Simulation summary

According to ωB97M-V//PBE0-D3(BJ), the gas-phase reaction TaH(OEt)4 → Ta(OEt)3 + EtOH (remark: not checked against measurements) has a heat of reaction at 298 K (ΔH, negative if exothermic) of 242.7 kJ/mol, a reaction Gibbs energy, ΔrG, at T = 298 K and p = 1 bar of 182 kJ/mol, a reaction Gibbs energy, ΔrG, at T = 500 K and p = 1 bar of 139 kJ/mol and a reaction Gibbs energy, ΔrG, at T = 700 K and p = 1 bar of 98 kJ/mol.
According to ωB97M-V//ωB97X-D3(BJ), the gas-phase abstraction Ti(N(CH3)2)3Cp + H → Ti(CH3NCH2)(N(CH3)2)2Cp + H2 (remark: this method missed its lab check on transition metals' reaction enthalpies) has a heat of reaction ΔH at 298 K of -112.3 kJ/mol, a Gibbs free energy of reaction at 100 °C and 1 bar of -120.8 kJ/mol, a Gibbs free energy of reaction at 200 °C and 1 bar of -123.0 kJ/mol, a Gibbs free energy of reaction at 300 °C and 1 bar of -125.2 kJ/mol and a Gibbs free energy of reaction at 400 °C and 1 bar of -127.4 kJ/mol.
According to rev-vdW-DF2//PBE0-D3(BJ), the gas-phase reaction MoO2F → MoO2 + F has a ΔH_rxn at 298 K of 602.1 kJ/mol.
At the optB88-vdW//PBE0-D3(BJ) level, the gas-phase reaction HN(CH3)2 → CH3NHCH2 + H (remark: not checked against measurements) shows a ΔH_rxn at 298 K of 371.7 kJ/mol.
According to r2SCAN+rVV10//PBE0-D3(BJ), the gas-phase reaction PtO → Pt + O (remark: not checked against measurements; spin-orbit coupling is treated only roughly; a ground state's spin is unsure) has a ΔH_rxn at 298 K of 418.3 kJ/mol.
At the PBE0-D3(BJ) level, the gas-phase reaction Al(C2H5)2(CH3O) → AlH(C2H5)(CH3O) + C2H4 (remark: the same calculation in ωB97M-V missed its lab check) shows a ΔH_rxn at 298 K of 133.8 kJ/mol and a reaction entropy at 298 K and 1 bar of 146 J/(mol K).
At the r2SCAN-D4//ωB97X-D3(BJ) level, the gas-phase abstraction reaction of H atoms with Al(CH3)2Cl to give Al(CH3)2 and HCl shows a heat of reaction ΔH at 298 K of 80.3 kJ/mol.
According to r2SCAN-D4//PBE0-D3(BJ), the gas-phase reaction ZrBr4 → ZrBr3 + Br (remark: not checked against measurements) has a ΔH_rxn at 298 K of 413.0 kJ/mol.
According to RPBE//PBE0-D3(BJ), the gas-phase reaction cyclo[CH2CH2CH2CH2CH2] → cyclo[CH2CH2CH2CH2CH] + H has a ΔH_rxn at 298 K of 370.1 kJ/mol.
According to RPBE//PBE0-D3(BJ), the gas-phase reaction Zn(C2H5)(acac) → ZnH(acac) + C2H4 (acac: acetylacetonate) (remark: the same calculation in ωB97M-V missed its lab check) has a ΔH_rxn at 298 K of 79.5 kJ/mol.
At the CCSD(T)//PBE0-D3(BJ) level, the gas-phase reaction Hf(MeCp)Et3 → Hf(MeCp)HEt2 + C2H4 (remark: not checked against measurements) shows a heat of reaction at 298 K (ΔH, negative if exothermic) of 113.4 kJ/mol.
At the CCSD(T)//ωB97X-D3(BJ) level, the gas-phase oxidative addition Rh(C2H4)Cp + H2O → RhH(C2H4)Cp(OH) (remark: the same calculation in ωB97M-V missed its lab check on transition metals' reaction enthalpies) shows a heat of reaction ΔH at 298 K of -22.9 kJ/mol.